Compound	Symmetry	System	Theory	Remark	Result
C1 N1 Nb2	#156	(112̄0)-oriented surface, 9.8 Å film	PBE	-	work function 3.88 eV
PbSbAsO6	P312	(11-20) surface, 7.8 Å film	PBE	-	calculated band gap 2.46 eV
Li5Al4	P-3m1	(10-10) surface, 15.4 Å film	PBE+D3(BJ)	-	density of states within about 0.2 eV of the Fermi level 0.271 states/eV per atom
C3 Ge3 Si5 Sn1	#156	-	PBE	-	lattice constant a 3.604 Å; lattice constant c 18.00 Å
CoNiSi4	Pmmn	(100) surface, 7.6 Å film	LDA	doubtful: it includes the strain energy of another functional's geometry	surface energy 1.95 J/m²
C1 N1 Nb1 Ta1	#160	(112̄0)-oriented surface, 9.4 Å film	PBEsol	-	calculated band gap 0.00 eV
Co4 Fe2 In1 Sb1	#166	Al incorporated on the In sublattice, 1 in 4	PBE	-	lattice constant a 4.221 Å; lattice constant c 20.63 Å; mean distance from the doped site to its 14 nearest neighbours 2.684 Å; change in volume per atom -1.623 %
Ag1 Al1 Cd2 Te4	#25	I incorporated on the Te sublattice (next to 1 Ag, 1 Al and 2 Cd), 1 in 16	r²SCAN+D3(BJ)-ATM	-	density of states within about 0.4 eV of the Fermi level 0.084 states/eV per atom
Al1 Ga1 Se3	#155	-	PBE	-	volume 21.7 Å³ per atom
Cr5 Te8	#164	vanadium incorporated on the Cr sublattice (site 2 of 3), 10% V	LDA	-	density of states within about 0.4 eV of the Fermi level 0.572 states/eV per atom; spin polarisation near the Fermi level 39.14 %; net spin moment of the cell 25.43 μB; largest spin moment on one atom 3.435 μB
Ge2 Si1 Sn1	#160	(112̄0)-oriented surface, 4.1 Å film, hydrogen-capped	PBEsol	-	calculated band gap 1.83 eV
GeCSi2O8	P3	-	PBE	-	density 2.642 g/cm³; mean distance to the nearest neighbour 1.532 Å; lattice constant a 4.811 Å; lattice constant c 8.429 Å; mean distance from C to its 4 nearest neighbours 1.399 Å
HfZrN2	P4/mmm	-	PBE	-	density of states within about 0.2 eV of the Fermi level 0.320 states/eV per atom; mean Fermi velocity 9.806 10⁵ m/s; shear modulus (Hill average) 153.4 GPa; Young's modulus (Hill average) 384.6 GPa; elastic constant C11 456.6 GPa; elastic constant C12 206.5 GPa
RhPt	R-3m	(11-20) surface, 6.8 Å film	PBEsol	-	mean distance to the nearest neighbour 2.611 Å; distance between the film's outermost nuclei 5.290 Å; shortest distance between two atoms 2.568 Å
Ge2Si3	Imm2	Sb substituting for Ge (site 2 of 4), 1 in 12	GFN1-xTB (tight binding)	-	calculated widest gap near the Fermi level 0.347 eV; calculated gap between filled and empty levels 0.000 eV
As4 La1 Pd4 Sr1	#12	-	PBEsol	-	shortest distance between two atoms 2.511 Å